With PBE, we obtain for a rock salt BaO(110) slab (7.9 Å thick film) an ionisation energy of 2.72 eV. Experimentally, BaO (Fm-3m) has an ionisation energy of 5 eV (photoemission threshold). With PBE, we obtain for a neutral Y-on-Zr antisite defect in a sheet of YZrCl2 (supercell of 36 atoms) (remark: doubtful) a work function Φ of 4.86 eV. Calculations on a Zn3O2S(100) slab (Imm2, no. 44) (3.5 Å thick film) with HSE06@PBE yield a computed E_g^dir of 4.074 eV. With PBE, we obtain for the (100) surface of Ru3Co (Imm2) (8.0 Å film) an electronic DOS in a window of about ±0.2 eV centered on the Fermi energy of 1.408 states/eV per atom, a near-E_F spin polarization of -7.42 % and a maximum site-projected spin moment of 1.759 μ_B. Calculations on Sn3Ge2C3 (Cmm2, no. 35) with LDA (remark: doubtful: the cell and its end members may not have kept one structure) yield a mixing enthalpy with respect to P-43m Sn3C5 and P-43m Sn3Ge5 of 13.80 meV atom⁻¹. With revPBE, we obtain for a nanosheet of SnGe3Se4 (remark: doubtful: it relaxed to a cell whose proportions differ from the given one's by over 8%) an ionisation energy of 4.94 eV. Calculations on ZrTi2VC4 (Pmmm, no. 47) with PBE yield a cell length a of 3.097 Å, a b-axis length of 4.415 Å and a length of lattice vector c of 6.210 Å. With PBE+D3(BJ), we obtain for Ge2SiC (R3m, no. 160) (remark: doubtful: it includes the strain energy of another functional's geometry) a formation energy of 0.53 eV/atom.